Simulation summary

According to GW (G0W0 from PBE), half-Heusler ZrPdGe (space group F-43m) has a theoretical band gap of 0.94 eV.

At the DFT (PBEsol) level, cubic Fr2AgGaF6 (space group Fm-3m) (ε_biax = +1.5% in the (111) plane, all other strains zero) shows a lowest q = 0 optical phonon frequency ν_opt (minus sign if imaginary) of 54.27 1/cm.

According to DFT (PBEsol), hexagonal Ti2RuNiAl2 (space group P-6m2) has a basal-plane resistivity scaling figure of merit (ρ_0λ) of 12.60 10⁻¹⁶ Ω m², a ρ_0 × λ (∥ c) of 9.427 10⁻¹⁶ Ω m², an isotropic Poisson ratio (VRH) of 0.362, an isotropic aggregate V_P of 6.098 km s⁻¹, a shear sound speed (polycrystalline) of 2.836 km s⁻¹ and a θ_D from elastic constants of 394.0 K.

According to DFT (r2SCAN), monoclinic PdAu4Sn (space group C2/m) (ε_biax = +1.5% in the (010) plane) has an a-axis length of 9.774 angstrom, a b lattice parameter of 4.088 angstrom, a lattice parameter c of 5.747 angstrom, a theoretical density of 15.60 g cm⁻³, an avg. NN distance r_NN of 2.838 angstrom and a smallest first-neighbour distance of palladium of 2.873 angstrom.

According to mBEEF, rhombohedral Ca2LaNbO6 (space group R3) (under an applied pressure of 8 GPa) has an atomic volume of 13.7 Å^3/atom.

According to DFT (r2SCAN), trigonal MgZn5Te6 (space group P3m1) has a theoretical density of 5.256 g cm⁻³, an avg. NN distance r_NN of 2.657 angstrom, an a-axis length of 4.356 angstrom, a lattice parameter c of 21.48 angstrom and a Te-site bond length averaged over the 4 nearest neighbours of 2.674 angstrom.

According to r2SCAN+D3(BJ)-ATM, monoclinic Ac4AsPH4Br2 (space group C2/m) (remark: doubtful: it includes the strain energy of another functional's geometry) has an E_mix (ref. Ac2PH2Br and Ac2AsH2Br, both P-3m1) of 1.300 meV atom⁻¹.

At the hybrid DFT (HSE06) level, orthorhombic Ti3As4 (space group Pnma) shows a DOS near E_F (about ±0.4 eV) of 0.357 states/eV per atom.

At the hybrid DFT (HSE06) level, monoclinic BaSr5S2Se4 (space group Cm) shows an atomic volume of 30.6 Å^3/atom.

At the MS1 level, orthorhombic HfZrTi2N4 (space group Pmmm) (remark: doubtful: it includes the strain energy of another functional's geometry) shows a formation energy of -1.72 eV/atom.

According to optB86b-vdW, hexagonal BaSnTe (space group P-6m2) has a DOS near E_F (about ±0.2 eV) of 0.580 states/eV per atom and an average v_F of 5.706 10⁵ m/s.

At the DFT (r2SCAN) level, cubic CeAg2Ga (space group Fm-3m) shows an incompressibility of 74 GPa.

According to AM05, rhombohedral Sr2FeAgO6 (space group R-3) has a magnetic moment per atom of 0.35 Bohr magnetons per atom.

According to HSEsol+SOC, orthorhombic TiTa2C2 (space group Immm) has a theoretical band gap of 0.00 eV.

At the B3LYP level, Ba2OsBiO6 (space group R-3) (remark: not the ground state) shows an atomic volume of 15.8 Å^3/atom.

According to HSE03, hexagonal YOs (space group P6_3/mmc) has a DOS near E_F (about ±0.2 eV) of 0.378 states/eV per atom and an average v_F of 7.310 10⁵ m/s.